monoclinic TiMnO4 (#14), N substituting for O (NO) (next to 1 Mn and 2 Ti), 1 out of 24
functional: HSE06
substitution energy: 4.54 eV

rhombohedral Cu2Cr3AsS8 (#166), neutral Cr-on-Cu antisite (CrCu), 28-atom supercell
functional: r²SCAN
mean outward shift of the defect site's first shell of neighbours: 0.007 Å
largest shift of a host atom: 0.140 Å

tetragonal B4C2SeS (#82)
functional: r²SCAN
median energy of the optical transitions: 7.362 eV
energy of mixing from B2CS and B2CSe in the I-42d structure: 14.48 meV/atom

Ti3Ag2 (I4/mmm), neutral Ti vacancy (next to 8 Ti), 25-atom cell
functional: LDA
density of states within about 0.4 eV of the Fermi level: 0.995 states/eV per atom

hexagonal Pt3In2 (#194), Be substituting for Pt (BePt), 1 out of 24
functional: r²SCAN+rVV10
remark: doubtful
substitution energy: 0.67 eV

tetragonal MoFeRh14 (#123)
functional: r²SCAN+rVV10
remark: doubtful
density of states within about 0.4 eV of the Fermi level: 1.090 states/eV per atom
spin polarisation near the Fermi level: 1.84 %
largest spin moment on one atom: 3.415 μB

tetragonal Y4SiGeS2 (#119), P substituting for Ge (PGe), 1 out of 4
functional: WC
density of states within about 0.4 eV of the Fermi level: 0.211 states/eV per atom

C15 TaCo2 (Fd-3m), Ru substituting for Co, 1 in 16
functional: r²SCAN
substitution energy: -0.09 eV

orthorhombic BaSrZnP2 (#36)
functional: HSE06
calculated band gap: 1.35 eV

ZrTi2PdO (I4/mcm), Cl substituting for O, 1 in 6
functional: PBEsol
substitution energy: 5.40 eV

tetragonal K2Sc2Bi2Se (#139), Sb substituting for Se (SbSe), 1 out of 5
functional: HSE06
remark: doubtful: it includes the strain energy of another functional's geometry
substitution energy: 2.87 eV

tetragonal Mg2Pt (#140), Al substituting for Mg (AlMg), 1 out of 16
functional: HSE06
substitution energy: -0.15 eV

monoclinic SnGe2Si2C (#8)
functional: HSE06
calculated band gap: 0.00 eV

orthorhombic Zr2TiN (#71)
functional: PBEsol
bulk modulus: 149 GPa

tetragonal La2ScPt4Ga3 (#115), neutral Pt-on-Ga antisite (PtGa) (8-fold site), 30 atoms per supercell, pure elements as reference
functional: HSE06
remark: doubtful: it includes the strain energy of another functional's geometry
formation energy: -0.06 eV

trigonal BaPb2S3 (#164)
functional: MACE-MPA-0 (machine-learned potential)
elastic constant C44: 32.89 GPa
Poisson's ratio (Hill average): 0.270

tetragonal Hf4RuRh3 (#139)
functional: HSE06
density of states within about 0.2 eV of the Fermi level: 0.552 states/eV per atom

monoclinic La4Pd2Ag5 (#10)
functional: PBEsol
volume: 23.9 Å³ per atom

TiCu2 (Cmcm), (100) surface, 11.8 Å film
functional: HISS
remark: doubtful: it includes the strain energy of another functional's geometry
surface energy: 2.39 J/m²

orthorhombic Pd2NiTe2 (010) surface (#72), film thickness 11.3 Å
functional: r²SCAN
work function: 4.61 eV

rhombohedral Ba2NH (#160), O substituting for N (ON), 1 out of 7
functional: PBEsol
substitution energy: -3.47 eV

cubic LiMgPtSb (#216)
functional: r²SCAN
density of states within about 0.2 eV of the Fermi level: 0.089 states/eV per atom

rhombohedral CaCu2Al (10-10) surface (#166), film thickness 12.1 Å
functional: r²SCAN+D3(BJ)
density of states within about 0.2 eV of the Fermi level: 0.453 states/eV per atom

monoclinic Mo3ReS7Te (#6), neutral Mo-site vacancy (VMo) (next to 4 S and 2 Te), 24-atom supercell
functional: rVV10
density of states within about 0.4 eV of the Fermi level: 0.563 states/eV per atom
net spin moment of the cell: 0.000 μB
largest spin moment on one atom: 0.000 μB